DFT results

When the (11-20) Ti2ReNi2Ga surface (space group #164) is calculated with RPBE (remark: on (11−20), next to Ni and Ti), the RPBE activation energy for CO* dissociation is 1.09 eV, the CO dissociation TS energy (RPBE) is -0.73 eV and the RPBE dissociative adsorption energy of CO (adjacent fragments) is -2.01 eV.